## monoclinic HfO2 [P21/c], Si on Hf's site, net spin 1 μB at charge -1 and 0 μB at charge -2
HISS results
remark: such values missed their lab check
energy released on relaxing charge state -1 from the equilibrium geometry of charge state -2 to its own: 1.37 eV
Huang-Rhys parameter for charge state -1, from the relaxed geometry of charge state -2: 25
effective mode energy in charge state -1, one-dimensional -1/-2 configuration coordinate: 49 meV
energy released on relaxing charge state -2 from the equilibrium geometry of charge state -1 to its own: 1.19 eV
Huang-Rhys parameter for charge state -2, from the relaxed geometry of charge state -1: 24
effective mode energy in charge state -2, one-dimensional -1/-2 configuration coordinate: 45 meV

## β-Si3N4, point defect Mn_Si, spin state with total moment 2 μB for defect charge +1 and 3 μB for defect charge 0
HISS results
remark: such values missed their lab check
energy released on relaxing charge state +1 from the equilibrium geometry of charge state 0 to its own: 0.77 eV
Huang-Rhys parameter for charge state +1, from the relaxed geometry of charge state 0: 10
effective mode energy in charge state +1, one-dimensional +1/0 configuration coordinate: 67 meV
energy released on relaxing charge state 0 from the equilibrium geometry of charge state +1 to its own: 0.92 eV
Huang-Rhys parameter for charge state 0, from the relaxed geometry of charge state +1: 12
effective mode energy in charge state 0, one-dimensional +1/0 configuration coordinate: 69 meV

## alpha-quartz SiO2 [P3221], interstitial Ir, net spin 2 μB at charge +1 and 1 μB at charge 0, in a metastable form at charge +1
HISS results
remark: such values missed their lab check
energy released on relaxing charge state +1 from the equilibrium geometry of charge state 0 to its own: 2.08 eV
Huang-Rhys parameter for charge state +1, from the relaxed geometry of charge state 0: 86
effective mode energy in charge state +1, one-dimensional +1/0 configuration coordinate: 21 meV
energy released on relaxing charge state 0 from the equilibrium geometry of charge state +1 to its own: 1.93 eV
Huang-Rhys parameter for charge state 0, from the relaxed geometry of charge state +1: 74
effective mode energy in charge state 0, one-dimensional +1/0 configuration coordinate: 22 meV

## 4H-SiC, point defect F_C, quasi-cubic (k) C site, total magnetic moment 1 μB for q = 0 and 0 μB for q = -1, metastable configuration for q = -1
HSE results
remark: such values missed their lab check
energy released on relaxing charge state 0 from the equilibrium geometry of charge state -1 to its own: 0.52 eV
Huang-Rhys parameter for charge state 0, from the relaxed geometry of charge state -1: 11
effective mode energy in charge state 0, one-dimensional 0/-1 configuration coordinate: 41 meV
energy released on relaxing charge state -1 from the equilibrium geometry of charge state 0 to its own: 0.35 eV
Huang-Rhys parameter for charge state -1, from the relaxed geometry of charge state 0: 6.4
effective mode energy in charge state -1, one-dimensional 0/-1 configuration coordinate: 47 meV

## diamond cubic Si, Sn_Si–Pt_Si pair, spin state with total moment 1 μB for defect charge +1 and 0 μB for defect charge 0
r²SCAN results
remark: the spin is unsure; such values missed their lab check
energy released on relaxing charge state +1 from the equilibrium geometry of charge state 0 to its own: 0.12 eV
Huang-Rhys parameter for charge state +1, from the relaxed geometry of charge state 0: 8.6
effective mode energy in charge state +1, one-dimensional +1/0 configuration coordinate: 14 meV
energy released on relaxing charge state 0 from the equilibrium geometry of charge state +1 to its own: 0.14 eV
Huang-Rhys parameter for charge state 0, from the relaxed geometry of charge state +1: 9.0
effective mode energy in charge state 0, one-dimensional +1/0 configuration coordinate: 15 meV

## wurtzite GaN [P6_3mc], point defect Ga_N, spin state with total moment 1 μB for defect charge -1 and 0 μB for defect charge -2
DD-r2SCAN results
remark: such values missed their lab check
energy released on relaxing charge state -1 from the equilibrium geometry of charge state -2 to its own: 0.53 eV
Huang-Rhys parameter for charge state -1, from the relaxed geometry of charge state -2: 14
effective mode energy in charge state -1, one-dimensional -1/-2 configuration coordinate: 32 meV
energy released on relaxing charge state -2 from the equilibrium geometry of charge state -1 to its own: 0.54 eV
Huang-Rhys parameter for charge state -2, from the relaxed geometry of charge state -1: 14
effective mode energy in charge state -2, one-dimensional -1/-2 configuration coordinate: 32 meV